Computed values

| crystal | system | functional | remark | log10 of the gas pressure in bar (25 °C) | log10 of the gas pressure in bar (100 °C) | log10 of the gas pressure in bar (400 °C) |
|---|---|---|---|---|---|---|
| one oxygen atom introduced into the amorphous WN structure | mean over cells, most stable site half filled in equilibrium with ideal triplet O2 gas | r2SCAN | not checked against measurements; the glass itself settled at a site, which makes this unsure; a learned potential made the glass | -78.8 | -61.0 | -29.5 |